| Crystal | System | Method | Remark | Total Bader charge of the atoms that came from the gas, at the transition state [e] | Q_Bader (gas-derived atoms, adsorbed products) [e] |
|---|---|---|---|---|---|
| bare InP (110) surface | reaction Sb(CH3)3(g) → Sb(CH3)2* + CH3* (dissociative adsorption; Sb(CH3)2 goes to the P atom and CH3 to the In atom) at two top atoms that face each other across a trough (bare In and bare P), 1.47 nm² cell | r2SCAN+rVV10 | charges from the smooth valence density | 0.02 | -0.06 |